{"formula": "tetragonal ThTcPO", "sg": "#129", "xc": "DFT-r2SCAN", "calculated band gap [eV]": 0.0}